Computed values

| Formula | Space group | Functional | Remark | Excess enthalpy over a mechanical mixture of Cmmm ZrTiO4 and Cmmm ZrHfO4 [meV/atom] |
|---|---|---|---|---|
| orthorhombic ordered Zr0.5Hf0.25Ti0.25O2 | No. 71 | DFT (r2SCAN) | doubtful: it includes the strain energy of another functional's geometry | 2.917 |